First-principles data

[PET-OMAD-S (machine-learned potential)] ordered Zn2MgIn0.25Ga0.75 (P-1) (remark: doubtful): ΔE_mix vs. C2/m Zn2GaMg and C2/m Zn2InMg = 4.099 meV atom⁻¹